Calculated properties

## low-density a-InGaZnO4 (ρ = 5.53 g/cm³), Zn atom (bonded to 4 O; 3.62 Å from the defect) at an O vacancy (charge +2; the missing O was bonded to 1 In, 2 Ga and 1 Zn; nearest metals In at 2.4 Å, Ga at 2.5 Å, Zn at 2.5 Å, Ga at 2.7 Å and Ga at 3.3 Å)
LAK on r2SCAN geometries results
remark: such values missed their lab check; a learned potential made the glass
⁶⁷Zn quadrupole coupling C_Q (eQV_zz/h): -23.2 MHz